At the HISS level, Mo₃Ru₂Ni in P6̄m2, No. 187 shows a computed band gap of 0.0 eV.
According to DD-RSH-CAM, the point defect Al_In in InGa₅S₆ in P3m1, No. 156 (1-in-4 replacement) has a computed widest gap near the Fermi level of 2.471 eV and a computed gap between filled and empty levels of 2.471 eV.
At the r2SCAN+D3(BJ) level, Ta3NbSe8 in Imm2 shows a density of 7.871 g/cm³, a mean distance to the nearest neighbour of 2.588 Å, a lattice constant a of 3.449 Å, a lattice constant b of 25.90 Å, a lattice constant c of 5.987 Å and a mean distance from Ta to its 6 nearest neighbours of 2.593 Å.
According to LDA, La4H11F in Cm has a hole mass (harmonic mean over directions) of 0.250 m_e.
According to HSE06, the (110) surface of SrCaO2 in P4/mmm (17.4 Å film) has a surface energy of 0.5 J/m².
According to HSE06, the (010) surface of Mg3Zn3S5Se in Cm (11.8 Å film) has a computed band gap of 3.7 eV.
According to HSE06, a (100)-oriented Cs₂GeI₄ surface in I4/mmm, No. 139 (11.6 Å thin film) has a computed smallest direct gap of 1.652 eV.
At the r²SCAN level, a (311)-oriented CrIr₃ surface in Pm3̄m, No. 221 (4.6 Å thin film) (remark: doubtful) shows a magnetic moment of 0.4 μB per atom.
According to HSE06, the point defect Ga_Mn in manganese ditelluride in P3̄m1, No. 164 (1-in-9 replacement) has a density of states within about 0.4 eV of the Fermi level of 0.355 states/eV per atom, a spin polarisation near the Fermi level of 55.05 %, a net spin moment of the cell of 24.25 μB and a largest spin moment on one atom of 4.071 μB.
At the r²SCAN level, a (100)-oriented Ba₄SbTe₂Cl surface in I4/mmm, No. 139 (3.4 Å thin film) shows a surface energy of 0.4 J/m².
At the HLE17 level, SrMgBiI in R-3m shows a computed band gap of 1.7 eV.
According to r²SCAN, V₈Co in I4/mmm, No. 139 has a lattice constant a of 8.785 Å, a lattice constant c of 2.979 Å, a density of 6.739 g/cm³, a mean distance to the nearest neighbour of 2.534 Å and a shortest distance between two atoms of 2.532 Å.
According to r2SCAN+SOC, HfZrMo₂Si₂ in Pmn2₁, No. 31 has a density of states within about 0.4 eV of the Fermi level of 0.421 states/eV per atom.
At the r2SCAN+SOC level, Mg substituting for In in HfAuIn in P-6m2 (1 in 12) (remark: doubtful: it includes the strain energy of another functional's geometry) shows a substitution energy of 0.0 eV.
At the r2SCAN+SOC level, Nb7ReRh8 in I4/mmm (middle pair) shows a density of states within about 0.4 eV of the Fermi level of 0.728 states/eV per atom.
At the HSE06 level, the neutral point defect V_Mg (next to 3 S and 1 Se) in Mg₂Cd₂S₃Se in Cm, No. 8 (32-atom simulation cell, with respect to the elemental phases) (remark: doubtful: it includes the strain energy of another functional's geometry) shows a formation energy of 5.9 eV.
At the PBEsol level, ErBi2O4I in P4/mmm shows a largest spin moment on one atom of 2.854 μB.
At the MS1 level, CsO₃Br in R3m, No. 160 (remark: doubtful: it includes the strain energy of another functional's geometry) shows a formation energy of -0.7 eV per atom. Experimentally, it has a formation enthalpy of -0.779 eV/atom (hexagonal).
According to r²SCAN, Ca₄Ir in I4₁/amd, No. 141 has a computed band gap of 0.0 eV.
At the WC level, a (100)-oriented MgLaPd₂Al surface in P4/nmm, No. 129 (10.7 Å thin film) (remark: doubtful: it includes the strain energy of another functional's geometry) shows a surface energy of 1.2 J/m².
According to PBEsol, Sc substituting for Ga in V2GaC in P63/mmc (1 in 8) has a density of states within about 0.4 eV of the Fermi level of 0.600 states/eV per atom.
According to r²SCAN, the neutral point defect V_Cr (14-fold site) in W₄Cr₅ in I4/mmm, No. 139 (periodic cell with 27 atoms) has a mean outward shift of the defect site's first shell of neighbours of 0.004 Å and a largest shift of a host atom of 0.083 Å.
At the optB88-vdW level, K substituting for Ca in CaGeO3 perovskite in Pnma (25% K) (remark: doubtful) shows a net spin moment of the cell of 0.490 μB and a largest spin moment on one atom of 0.055 μB.
At the HSE06 level, the point defect Zr_Y in YRh₂GaSi in P4/nmm, No. 129 (1-in-8 replacement) shows a density of states within about 0.4 eV of the Fermi level of 0.339 states/eV per atom.
According to r²SCAN, GeSi₇ in P2/c, No. 13 has a computed widest gap near the Fermi level of 0.758 eV and a computed gap between filled and empty levels of 0.758 eV.
At the r²SCAN level, Co₂Pt in C2/m, No. 12 shows a density of states within about 0.2 eV of the Fermi level of 0.820 states/eV per atom, a spin polarisation near the Fermi level of -69.55 % and a largest spin moment on one atom of 2.126 μB.
At the HSE06 level, a slab model of the (101̄0) surface of Ca₃Mg₃In₂Ga (film thickness ~14 Å, plane indexed on the ordered lattice, Sr replacing the outermost Ca atoms) shows a computed band gap of 0.0 eV.
According to PBEsol, the (001) surface of PdCu2 in I4/mmm (4.5 Å film) has a surface energy of 1.9 J/m².
According to r²SCAN, a (112̄0)-oriented Hf₂CSn surface in R3m, No. 160 (6.6 Å thin film) has a work function of 3.6 eV.
According to LDA, In substituting for Sn in Ca6Sn2NS in Fm-3m (1 in 8) (remark: doubtful) has a substitution energy of 1.1 eV.
According to r2SCANh, the neutral point defect V_Sr in SrH₂S₂ in P3̄m1, No. 164 (periodic cell with 45 atoms) has a computed widest gap near the Fermi level of 4.013 eV and a net spin moment of the cell of 2 μB.
According to HSE06, a (112̄0)-oriented TiTa₂NbMo₄ surface in R3̄m, No. 166 (11.3 Å thin film) (remark: doubtful: it includes the strain energy of another functional's geometry) has a surface energy of 2.7 J/m².